First-principles data

rev-vdW-DF2 gives a bilayer of SnSSe (Se-Sn-S from the bottom) on ZrSe2 midway between AbC AcB and AbC BaC stacking (sites lettered from the bottom, anions in capitals, strained to a common lattice) (remark: not checked against measurements) a potential step (top vacuum minus bottom vacuum) of -298.9 mV.